Cu3AsS3Se (#8) / PBEsol / theoretical bandgap 0.0 eV
PbH3Br (Cmc21), at 5 GPa / HSE06+D3 / longest Br bond length in the first coordination shell 2.969 Å / relative volume variation -23.52 %
Re2Sn2S7Se (#156) / rVV10 / mean density of states in a window of roughly ±0.4 eV centred on EF 0.502 states/eV per atom / near-EF spin polarization 25.61 % / GH 20.91 GPa / Hill Young's modulus EH 53.96 GPa / elastic constant C11 116.0 GPa / elastic constant C12 51.79 GPa
Ba2SnPbO6 (#123) / r2SCAN+rVV10 / mean density of states in a window of roughly ±0.2 eV centred on EF 0.049 states/eV per atom